crystal  symmetry  case  functional  remark  result
the reaction HCOOH* + F* → HCOO* + HF* on Ir(100)  -  -  harmonic transition-state theory on r²SCAN+rVV10//rev-vdW-DF2  the same calculation in rev-vdW-DF2 missed its lab check on barriers  log10 kb (s⁻¹ per site, unit coverages) at 300 °C 8.4
the product complex of the gas-phase ligand exchange Zr(N(CH3)2)4 + SiH2Cl2 → Zr(N(CH3)2)3Cl + SiH2ClN(CH3)2  -  singlet  ωB97X-D3(BJ)  -  Si-N internuclear distance for the bond formed in going from reactants to products 1.81 Å; bond order (Mayer) of the Si–N bond formed on going from reactants to products 0.82
clean (110) surface of Ta  -  reaction SiH2Cl* → SiH2* + Cl* (further dissociation; following SiH2Cl2 → SiH2Cl* + Cl*; the grafted Si is bonded to three Ta of the surface), 1.23 nm² surface cell  r²SCAN+rVV10  -  Bader charge of the reacting Ta atom at the transition state 0.20 e; Bader charge of the reacting Si atom at the transition state 1.29 e; Bader charge of the reacting Cl atom at the transition state -0.77 e
wurtzite AlN  #186  (S_{N} + Zr_{Al}) complex, charge -1, spin 1/2, about C1 symmetry, nucleus: Zr with 4 N at 2.13 to 2.50 Å and 1 S at 2.42 Å, part of the defect and with the most spin  DFT-HSE06  hardly checked against measurements for such a metal; the ground state is unsure; much of the isotropic part may be the PAW potential's error; the isotropic part is numerically unsure by about 3 MHz; the orbital term is left out, and may be large; the isotropic part lacks core polarization  a_iso(⁹¹Zr) 62.4 MHz
SiO2(101) (α-cristobalite, single SiOH: 4.9 nm⁻²)  -  C atom (in a molecule with no bond to the surface; bonded to 3 H and C; one of 6 alike) of intact adsorbed W(NtBu)2(NMe2)2, at a coverage of 0.61/nm²  r²SCAN ΔSCF on r²SCAN+rVV10 geometries  its lab check passed, but had no case like this  C 1s binding energy (referenced to the vacuum level of the adsorbate-free surface, calibrated to one measured line) 290.13 eV
bare p(2×2) reconstruction of Ge(100), dimers buckled  -  reaction H2O → OH* + H* (dissociative adsorption), 1.28 nm² surface cell  transition-state theory on r²SCAN+rVV10  this method missed its lab check on barriers  log10 of the surface reaction rate constant in s⁻¹, starting from the adsorbed state, at 300 °C 6.5; log10 of the surface reaction rate constant in s⁻¹, starting from the adsorbed state, at 400 °C 7.3
cleavage of the Hf–O bond by HF in water for the Hf(OH)3-OHf(OH)3 cluster model of HfO2  -  no added explicit water, 1 mol L⁻¹ etchant, pathway initiated by coordination of the incoming group at the metal  LC-ωPBE-D3(BJ)/SMD//B3LYP-D4  this method missed its lab check; in ωB97M-V/SMD it lies below a neighboring minimum, so is no barrier from that side; includes the metal's uptake of water; the metal may hold too few waters; forms with a further bridge, which can be much lower, were left out  Gibbs free energy of TS3 (Hf-O bond cleavage) relative to the separated reactants at 25 °C -24.2 kJ mol⁻¹
otherwise clean Ge(111)-2×2 with adatoms  -  reaction H* + H* → H2(g) (recombinative desorption) at an adatom and the nearest rest atom (Ge-H and Sn-H), 1.66 nm² cell  rev-vdW-DF2//r²SCAN+rVV10  not checked against measurements  reaction energy to the separated products -0.22 eV; reaction energy to the adsorbed products, before desorption -0.24 eV; desorption energy of the gaseous product 0.02 eV
single platinum adatom on titanium (0001) subjected to 1.5% in-plane biaxial compression  -  -  transition-state theory on PBEsol  not checked against measurements; the program warned about an electronic state  jump rate per path along the easiest diffusion direction at 25 °C 4.9e+07 s⁻¹; jump rate per path along the easiest diffusion direction at 100 °C 4.2e+08 s⁻¹; jump rate per path along the easiest diffusion direction at 250 °C 4.8e+09 s⁻¹; jump rate per path along the easiest diffusion direction at 400 °C 1.9e+10 s⁻¹
Ru_5 on hydroxylated m-HfO2(-111) (2.3 terminal and 2.3 bridging OH groups per nm²)  -  lowest-lying isomer found, unreacted with the support  rev-vdW-DF2  the same calculation in r2SCAN+rVV10 missed its lab check; the intact adatom is only metastable; rests on an intact structure that is metastable against reacting with the surface  Eb/n relative to isolated adatoms (positive = attractive) 1.66 eV; single-atom removal energy, referenced to an isolated adatom on the surface 2.75 eV
Al(C2H5)3F on Al-terminated D0₂₃-ZrAl3(110)  -  -  optB88-vdW//rev-vdW-DF2  the same calculation in rev-vdW-DF2 missed its lab check  ΔE_form (ref. Al(s), CH4(g), HF(g), H2(g)) 0.73 eV
In-Zn-O in the amorphous phase (In:Zn at. ratio 2:1)  -  O atom (bonded to 4 In; 2.67 Å from the defect) at an O vacancy with one H 2.5 Å away (charge -1; as H on metal; the missing O was bonded to 4 In; the metals nearest to the vacant site are In at 1.6 Å, In at 1.9 Å, In at 2.4 Å, In at 2.6 Å and Zn at 3.6 Å)  DFT-r2SCAN  not checked against measurements; a learned potential made the glass; it may ionize in a larger cell; metals trap two of the electrons, and in HSE06 such forms are almost never as stable as charge +1; without the cell's charged background, about 0.2 eV higher per unit of positive charge; with the core hole its sign may differ  O 1s binding energy shift in the initial-state approximation, relative to the O mean in the pristine film -0.24 eV; initial-state O 1s core-level shift (CLS) from the same atom's binding energy in the pristine structure 0.15 eV
hydroxyl-terminated α-Al2O3(0001), 15.3 bridging OH per nm²  -  reaction O-H* + Co(iPr-amd)2 → O-Co(iPr-amd)* + HiPr-amd (first ligand exchange; iPr-amd = N,N'-diisopropylacetamidinato), 1.37 nm² surface cell  rev-vdW-DF2//r²SCAN+rVV10  not checked against measurements  overall reaction energy, from separated reactants to separated products 0.15 eV; reaction energy at the most stable site found, from separated reactants to separated products -0.31 eV; ΔE_rxn from the separated reactants to the adsorbed products, prior to desorption -0.66 eV; desorption energy of the gaseous product 0.81 eV
wurtzite GaN  P63mc  Al on Ga's site next to Fe on Ga's site, charge 0, spin 5/2, about C1 symmetry, nucleus: Ga with 4 N at 1.94 to 1.95 Å, 3.2 Å from the atom with the most spin, mean of 2 alike  PBEsol on HSE06 geometries  -  spin density integrated over the atom's Voronoi cell 0.014 electrons
In-Zn-O in the amorphous phase (In:Zn at. ratio 5:1)  -  H atom (of a hydroxyl; nearest O at 1.000 and 1.55 Å; its O has Zn at 1.91 Å (which has 3 O), Zn at 1.96 Å (4 O)) at interstitial H (charge -1; as a hydroxyl; nearest metals Zn at 2.4 Å, Zn at 2.4 Å, Zn at 2.5 Å, In at 2.5 Å and In at 3.1 Å)  DFT-r2SCAN  such values missed their lab check, which had only other elements; a learned potential made the glass; metals trap two of the electrons, and in HSE06 such forms are almost never as stable as charge +1; includes a lasting rearrangement of the glass  ²H NMR quadrupolar coupling parameter C_Q 0.187 MHz; asymmetry parameter of the nuclear quadrupole interaction 0.01
amorphous 5:1:6 indium-gallium-zinc oxide  -  O atom (neighbours Zn at 1.96 Å (which has 4 O), Zn at 1.98 Å (4 O), Zn at 2.03 Å (5 O), In at 2.14 Å (5 O)), melt-quench model no. 7, without defects, 1 eV smearing, energy calibration from the experimental ZnO peak position  r²SCAN with half a core hole  not checked against measurements; a learned potential made the glass  O K-edge absorption cross section at the 1st of 2 peaks 1.43 Mb; X-ray absorption cross-section σ at the 2nd of 2 O K-edge peaks 0.63 Mb
beta-Ga2O3  #12  (Ti_{Ga} + H_{i}) complex, charge +1, spin 1/2, on the Ga site with 6 O at a mean 2.00 Å, about C1 symmetry, nucleus: H with 1 O at 0.98 Å, part of the defect, 2.86 Å from the atom with the most spin  DFT-HSE06  -  weakest principal component of the ¹H hyperfine interaction -2.19 MHz; middle principal ¹H HFC value by magnitude -3.13 MHz; ¹H HFC Azz (principal value of largest magnitude) 7.09 MHz
W_1 on Rh(110)  -  -  transition-state theory on r²SCAN+rVV10 with PBEsol's prefactor  this method missed its lab check on barriers; the adatom is metastable, as it's lower once it enters or rearranges the surface; the slab's magnetism may be an artefact  surface-diffusion hop rate per path, second-lowest-barrier direction, 25 °C 2.9e-26 s⁻¹; surface-diffusion hop rate per path, second-lowest-barrier direction, 100 °C 1.1e-18 s⁻¹; surface-diffusion hop rate per path, second-lowest-barrier direction, 250 °C 4.9e-10 s⁻¹; surface-diffusion hop rate per path, second-lowest-barrier direction, 400 °C 3e-05 s⁻¹
MeCp–SiI bond breaking, cyclo[C(CH3)(SiI)CHCHCHCH]* → (MeCp)* + SiI*, on Si-terminated HfSi (210) (lattice parameters b < c < a)  -  -  rev-vdW-DF2  this method missed its lab check  barrier height from the adsorbed reactant to the transition state 0.57 eV
In-Zn-O in the amorphous phase (In:Zn at. ratio 1:2)  -  Zn atom (neighbours O at 1.98, 2.00 and 2.02 Å; H at 1.62 Å; nearest metal Zn at 2.80 Å; 1.62 Å from the defect) at an O vacancy holding two H (charge 0; as two H on metals; the missing O was bonded to 1 In and 3 Zn; nearest metals Zn at 1.8 Å, In at 1.8 Å, Zn at 2.2 Å, Zn at 2.7 Å and In at 3.2 Å)  DFT-r2SCAN  not checked against measurements; a learned potential made the glass; with the core hole its sign may differ  Zn 1s binding energy shift in the initial-state approximation, relative to the Zn mean in the pristine film 0.47 eV; initial-state Zn 1s core-level shift (CLS) from the same atom's binding energy in the pristine structure 0.34 eV
MoN  Pnma  Au on N's site  RPBE on r²SCAN geometries  not checked against measurements; the perfect host can distort, which makes this less sure  solution energy of Au relative to bulk Au and N2 6.38 eV
monoclinic ZrO2  P21/c  La on Zr's site next to N on O's site, charge 0, on the O site with 4 Zr at 2.15 to 2.27 Å, atom: O with 2 Zr at 1.99 to 2.10 Å and 1 La at 2.29 Å, 2.3 Å from the defect  PBEsol ΔSCF on r²SCAN geometries  such values missed their lab check  O 1s core-level shift relative to the same site in the perfect crystal -0.38 eV; ΔEB(O 1s) relative to the perfect-crystal O site average -0.61 eV
amorphous InGaZnO4 generated with a cooling rate of 3 K/ps  -  In atom (bonded to 5 O; 2.47 Å from the defect) at an O vacancy (charge +2; the missing O was bonded to 2 In and 1 Ga; nearest metals Ga at 2.3 Å, In at 2.5 Å, Zn at 2.6 Å, In at 2.9 Å and Zn at 3.2 Å)  DFT-r2SCAN  not checked against measurements; a learned potential made the glass; includes a lasting rearrangement of the glass; without the cell's charged background, about 0.2 eV higher per unit of positive charge; with the core hole its sign may differ  In 1s binding energy shift in the initial-state approximation, relative to the In mean in the pristine film 0.30 eV; initial-state In 1s core-level shift (CLS) from the same atom's binding energy in the pristine structure 0.10 eV
In-Zn-O in the amorphous phase (In:Zn at. ratio 1:5)  -  O atom (bonded to 1 In and 3 Zn at 2.00 to 2.08 Å), defect-free, melt-quenched sample 6  DFT-r2SCAN  such values missed their lab check; a learned potential made the glass  ¹⁷O quadrupolar coupling constant C_Q -2.44 MHz; asymmetry parameter of the nuclear quadrupole interaction 0.10